[DFT (r2SCAN)] Si2N2O (space group Cmc21), P on Si's site, net spin 0 μB at charge -1 and 1 μB at charge -2 (remark: it has rearranged away from the named sites; one charge is never the lowest (negative U); from an extrapolated curve; such values missed their lab check): relaxation energy (charge -2, from the geometry of charge -1) = 2.11 eV, Huang Rhys factor (charge -2, from the geometry of charge -1) = 73
[DFT (r2SCAN)] corundum (aluminum oxide), point defect C_Al, total magnetic moment 1 μB for q = +2 and 0 μB for q = +1 (remark: from an extrapolated curve; such values missed their lab check): relaxation energy (charge +2, from the geometry of charge +1) = 0.78 eV, Huang Rhys factor (charge +2, from the geometry of charge +1) = 12
[hybrid DFT (HSE06)] 3C-silicon carbide (space group F4̄3m, cubic), point defect Sc_Si, total magnetic moment 1 μB for q = 0 and 0 μB for q = -1 (remark: such values missed their lab check): relaxation energy (charge 0, from the geometry of charge -1) = 0.40 eV, Huang Rhys factor (charge 0, from the geometry of charge -1) = 7.5, effective phonon energy (charge 0, along the 0/-1 configuration coordinate) = 47 meV, relaxation energy (charge -1, from the geometry of charge 0) = 0.49 eV, Huang Rhys factor (charge -1, from the geometry of charge 0) = 8.9, effective phonon energy (charge -1, along the 0/-1 configuration coordinate) = 50 meV
[HISS] monoclinic HfO2 (space group P21/c), S on O's site next to interstitial H, on the O site with 3 Hf neighbours at a mean 2.08 Å, net spin 1 μB at charge 0 and 0 μB at charge -1 (remark: one charge is never the lowest (negative U); such values missed their lab check): relaxation energy (charge 0, from the geometry of charge -1) = 1.67 eV, Huang Rhys factor (charge 0, from the geometry of charge -1) = 56, effective phonon energy (charge 0, along the 0/-1 configuration coordinate) = 26 meV, relaxation energy (charge -1, from the geometry of charge 0) = 2.10 eV, Huang Rhys factor (charge -1, from the geometry of charge 0) = 65, effective phonon energy (charge -1, along the 0/-1 configuration coordinate) = 29 meV
[hybrid DFT (HSE06)] α-quartz silicon dioxide (space group P3₂21, trigonal), Liᵢ-N_O complex, overall spin moment 1 μB when the defect charge is -1, 0 μB when it is -2, metastable arrangement when it is -2 (remark: one charge is never the lowest (negative U); the pair isn't bound at some charges; from an extrapolated curve; such values missed their lab check): relaxation energy (charge -2, from the geometry of charge -1) = 2.14 eV, Huang Rhys factor (charge -2, from the geometry of charge -1) = 45
[DD-r2SCAN] wurtzite aluminum nitride, Vac_N-Hf_Al complex, total magnetic moment 2 μB for q = 0 and 1 μB for q = -1 (remark: such values missed their lab check): relaxation energy (charge 0, from the geometry of charge -1) = 0.72 eV, Huang Rhys factor (charge 0, from the geometry of charge -1) = 12, effective phonon energy (charge 0, along the 0/-1 configuration coordinate) = 52 meV, relaxation energy (charge -1, from the geometry of charge 0) = 0.71 eV, Huang Rhys factor (charge -1, from the geometry of charge 0) = 11, effective phonon energy (charge -1, along the 0/-1 configuration coordinate) = 53 meV
[DFT (r2SCAN)] cubic yttria, point defect Ni_Y, at the Y site with 6 O neighbors (average distance 2.28 Å), spin moment 1 μB in the -2 charge state and 0 μB in the -3 charge state, with the -2 charge state in a metastable structure (remark: it has rearranged away from the named sites; such values missed their lab check): relaxation energy (charge -2, from the geometry of charge -3) = 1.10 eV, Huang Rhys factor (charge -2, from the geometry of charge -3) = 43, effective phonon energy (charge -2, along the -2/-3 configuration coordinate) = 21 meV, relaxation energy (charge -3, from the geometry of charge -2) = 1.21 eV, Huang Rhys factor (charge -3, from the geometry of charge -2) = 37, effective phonon energy (charge -3, along the -2/-3 configuration coordinate) = 28 meV
[hybrid DFT (HSE06)] alpha-quartz GeO2 (space group P3121), vacancy of Ge, net spin 0 μB at charge 0 and 1 μB at charge -1, in a metastable form at charge 0 (remark: a lower electronic state was found; it has rearranged away from the named sites; one charge is never the lowest (negative U); such values missed their lab check): relaxation energy (charge 0, from the geometry of charge -1) = 3.85 eV